First-principles data

With B2GP-PLYP-D3(BJ)//ωB97X-D3(BJ), we obtain for the gas-phase dissociative ionization e⁻ + MgCp(NCO) → Mg(NCO) + Cp⁺ + 2 e⁻ (remark: not checked against measurements) a thermochemical onset at 0 K of 11.79 eV. With ωB97M-V//ωB97X-D3(BJ), we obtain for the gas-phase dissociative ionization e⁻ + NHtBu → NtBu⁺ (rearranged) + H + 2 e⁻ (parent molecule: tert-butylaminyl radical) (remark: not checked against measurements) a thermochemical onset at 0 K of 9.64 eV. With r²SCAN-D4//ωB97X-D3(BJ), we obtain for the gas-phase dissociative ionization e⁻ + Co(CO)(NO)(SMe2) → Co(CO)(NO)⁺ + Me2S + 2 e⁻ (remark: not checked against measurements) a thermochemical onset at 0 K of 9.31 eV. With PBE0-D3(BJ)//ωB97X-D3(BJ), we obtain for the gas-phase dissociative electron attachment e⁻ + W(iPr)F5 → WF5⁻ + iPr (remark: not checked against measurements) a thermochemical onset at 0 K of -0.43 eV.